Simulation summary

Crystal, Space group, Method, Bulk modulus K [GPa], expt.
GdFeO3-type lanthanum titanium trioxide, -, r2SCAN+U, 168, -
trigonal MgBaO₂, "P3₁21, #152", DFT (r2SCAN), 86, -
rhombohedral Y₂La₂O₅, "R3̄m, #166", DFT (r2SCAN), 142, -
tetragonal AlPSe₄, "I4̄, #82", DFT (r2SCAN), 22, -
orthorhombic La₄Sr₃C₁₄, "Immm, #71", DFT (r2SCAN), 77, -
monoclinic Cu₃GeTa₂NbO₁₁, "C2/c, #15", DFT (r2SCAN), 218, -
rhombohedral magnesium polonide, "R3̄m, #166", r2SCAN+rVV10, 45, -
InVO4, Cmcm, r2SCAN+U, 87, bulk modulus 69 GPa (CrVO4-type)
hexagonal RhAlSr₂O₆, "P6₃/mmc, #194", DFT (r2SCAN), 147, -
SrIr2As2, P4/nmm, DFT (r2SCAN), 139, -
trigonal Be₃₁ZnO₃₂, "P3m1, #156", DFT (r2SCAN), 221, -
orthorhombic ReYB₂, "Pnma, #62", DFT (r2SCAN), 213, -